According to PBEsol + defect scattering theory, the N_i defect in trigonal Al3Pt2 (P-3m1) (forcing a single Pt atom off its regular site) (remark: not checked against measurements; less reliable, as a host atom has left its site; spin-orbit coupling would change it) has an orientationally averaged specific residual resistivity (dilute limit) of 42.6 μΩ cm per at.%.
At the PBEsol + defect scattering theory level, the rearranged defect that began as N on Al's site in tetragonal Al4Ca (I4/mmm) (initial configuration on aluminum site 4d) (remark: not checked against measurements; a host atom left its site as it relaxed) shows an orientationally averaged specific residual resistivity (dilute limit) of 37.9 μΩ cm per at.%.
According to RPBE + defect scattering theory, an added Cl atom in orthorhombic zirconium disilicide (Cmcm) (on a Si site, having kicked out the Si atom) (remark: not checked against measurements; a host atom left its site as it relaxed; another form has nearly the same energy) has an orientationally averaged specific residual resistivity (dilute limit) of 62.6 μΩ cm per at.%.
According to r2SCAN + defect scattering theory, interstitial C next to a vacancy of Rh in Rh2Si (Pnma) (vacancy on the 4c Rh site whose nearest neighbor is Si at 2.39 Å) (remark: not checked against measurements) has an orientationally averaged specific residual resistivity (dilute limit) of 64.6 μΩ cm per at.%, a residual resistivity increase per at.% of defects along [100], dilute limit of 71.0 μΩ cm per at.%, a dρ_0,b/dc (c → 0) of 72.5 μΩ cm per at.% and a c-axis residual resistivity per atomic percent in the dilute limit of 50.4 μΩ cm per at.%.
According to r2SCAN + defect scattering theory, the (O_i–v_Al) defect complex in trigonal Al3Ni2 (P-3m1) (Al(2d) vacancy) (remark: not checked against measurements; only metastable, as the same atoms are lower as a pair) has an orientationally averaged specific residual resistivity (dilute limit) of 31.0 μΩ cm per at.%, a residual resistivity increase per at.% of defects along [100], dilute limit of 23.9 μΩ cm per at.% and a c-axis residual resistivity per atomic percent in the dilute limit of 45.1 μΩ cm per at.%.
At the PBEsol + defect scattering theory level, the (C_i–v_Sc) defect complex in cubic Al2Sc (Fd-3m) (in a hole beside the vacant site) (remark: not checked against measurements) shows a residual resistivity increase per at.% of defects, dilute limit of 40.3 μΩ cm per at.%.
At the PBEsol + defect scattering theory level, Ar on Al's site near Al on Cu's site in CuAl2 (I4/mcm) (remark: not checked against measurements) shows an orientationally averaged specific residual resistivity (dilute limit) of 12.3 μΩ cm per at.%.
According to PBEsol + defect scattering theory, interstitial C next to a vacancy of Hf in HfSi (Pnma) (remark: not checked against measurements; only the initial slope, as a whole at.% may add far less; spin-orbit coupling would change it; another form may be the real one) has an orientationally averaged specific residual resistivity (dilute limit) of 128 μΩ cm per at.%.
At the LAK + defect scattering theory level, In on Si's site near Si on Co's site in CoSi2 (Fm-3m) (remark: not checked against measurements) shows a residual resistivity increase per at.% of defects, dilute limit of 8.56 μΩ cm per at.%.
According to PBEsol + defect scattering theory, the rearranged defect that replaces one Ti with B in orthorhombic titanium disilicide (Cmcm) (remark: not checked against measurements; less reliable, as a host atom has left its site) has an orientationally averaged specific residual resistivity (dilute limit) of 69.3 μΩ cm per at.%.
At the r2SCAN + defect scattering theory level, the rearranged defect that began as N on Al's site in hexagonal Al3Ir (P63/mmc) (initial configuration on aluminum site 4f) (remark: not checked against measurements; the lattice has imaginary phonons in one or more functionals; may not be converged with the cell's size; a host atom left its site as it relaxed; may depend on the cell's size) shows an orientationally averaged specific residual resistivity (dilute limit) of 80.1 μΩ cm per at.%, a residual resistivity increase per at.% of defects along [100], dilute limit of 76.3 μΩ cm per at.% and a c-axis residual resistivity per atomic percent in the dilute limit of 87.5 μΩ cm per at.%.
According to LAK + defect scattering theory, O at a vacancy of Pd near Pd on Al's site in trigonal Al3Pd2 (P-3m1) (on one Al 2d site) (remark: not checked against measurements) has an orientationally averaged specific residual resistivity (dilute limit) of 29.1 μΩ cm per at.%.
At the RPBE + defect scattering theory level, the rearranged defect that began as N on Nb's site in Nb3Al (Pm-3n) (remark: not checked against measurements; the lattice has imaginary phonons in one or more functionals; may not be converged with the cell's size; a host atom left its site as it relaxed; may depend on the cell's size) shows a residual resistivity increase per at.% of defects, dilute limit of 62.5 μΩ cm per at.%.
At the LAK + defect scattering theory level, an added Hf atom in orthorhombic AlHf (Cmcm) (on an Al site, having kicked out the Al atom) (remark: not checked against measurements; less reliable, as a host atom has left its site; may depend on the cell's size) shows an orientationally averaged specific residual resistivity (dilute limit) of 47.9 μΩ cm per at.%.
According to RPBE + defect scattering theory, interstitial N next to a vacancy of Al in Al (Fm-3m) has a residual resistivity increase per at.% of defects, dilute limit of 4.81 μΩ cm per at.%.
According to r2SCAN + defect scattering theory, the (Cl_i–v_Ti) defect complex in hexagonal pentatitanium trisilicide (P63/mcm) (V_Ti(6g)) (remark: not checked against measurements; only the initial slope, as a whole at.% may add far less) has an orientationally averaged specific residual resistivity (dilute limit) of 79.2 μΩ cm per at.%, a residual resistivity increase per at.% of defects along [100], dilute limit of 97.8 μΩ cm per at.% and a c-axis residual resistivity per atomic percent in the dilute limit of 42.0 μΩ cm per at.%.